Simulation summary

face-centered cubic elemental ruthenium, Ru(i)[0] defect, pure-element reservoirs, 27-atom supercell / LDA (remark: doubtful) / formation energy 8.09 eV
BiGa2Sb [I-42d], (110) slab, film thickness 8.9 Å / GGA-PBE / surface energy σ 0.38 J m⁻²
HfSiO4 (hafnium(IV) silicate) [P63mc], (10-10) slab, film thickness 5.1 Å / GGA-PBE / theoretical VBM–CBM gap 4.46 eV; vs experimental value: bulk HfSiO4 (amorphous): band gap = 6.0 eV
WN (tungsten mononitride) [P63mc], (10-10) slab, film thickness 7.5 Å / MACE-MPA-0 (machine-learned potential) / surface energy σ 1.59 J m⁻²
MnFe2CoNi2 [P2/m], (001) surface, 6.1 Å film / GGA-PBE / mean nearest-neighbor separation 2.442 Å / film thickness (nucleus to nucleus) 4.099 Å / minimum nearest-neighbour distance 2.411 Å
wurtzite aluminium nitride [P63mc], (10-10) slab, film thickness 13.5 Å / GGA-PBE / ionization energy 5.63 eV; vs experimental value: AlN (P63mc): ionisation energy = 9.5 eV (air-exposed epitaxial film, unchanged after sputter and anneal, synchrotron ARUPS)
CaSn [Cmcm], (010) slab, film thickness 11.3 Å / GGA-PBEsol / WF 2.54 eV
SnSiO4 [P-421m], (100) surface, 8.9 Å film / GGA-PBEsol / surface energy σ 1.05 J m⁻²
ZnGeBr6 [R3], sheet, 1 layer / PBE+D3(BJ) / E_f -0.77 eV/atom
In3AlGa2P3As3 [Cm], (010) surface, 6.1 Å film / r²SCAN+D3(BJ) / ionization energy 5.44 eV
C40 CrSi2 [P6222], (0001) surface, 4.2 Å film / LAK (remark: doubtful: it includes the strain energy of another functional's geometry) / surface energy σ 1.99 J m⁻²
AlInO3 [R3c], (11-20) slab, film thickness 10.3 Å / PBE+D3 / ionization energy 6.73 eV
Cu4InGaAl2O8 [P2/m] / HSE (remark: doubtful: it includes the strain energy of another functional's geometry) / alloy formation enthalpy from the Pnnm parent compounds Cu2InAlO4 and Cu2GaAlO4 17.90 meV per atom
GeSSe [P3m1], 2D sheet, 1-layer / SCAN (remark: doubtful) / E_vac − E_CBM 5.56 eV
YAl2N3 [Cmc21], Zn substituting for Al, 25% Zn / LDA / total spin magnetic moment of the cell 0.937 Bohr magnetons / largest single-site spin moment (m_max) 0.263 Bohr magnetons
KCl, (001) film, about 12 Å thick, with Tl for the outermost K / GGA-PBEsol / E_vac − E_CBM 2.32 eV